- InGaZnO₄ with an amorphous structure, O atom (bonded to 1 Ga and 3 Zn; 3.35 Å from the defect) at an O vacancy (charge +2; the missing O was bonded to 3 In and 1 Zn; nearest metals In at 2.2 Å, In at 2.4 Å, Zn at 2.5 Å, In at 2.5 Å and Zn at 3.1 Å): DFT (r2SCAN) (remark: such values missed their lab check; a learned potential made the glass) ¹⁷O quadrupole coupling C_Q (eQV_zz/h) -2.47 MHz, asymmetry ηQ of the quadrupole coupling tensor 0.35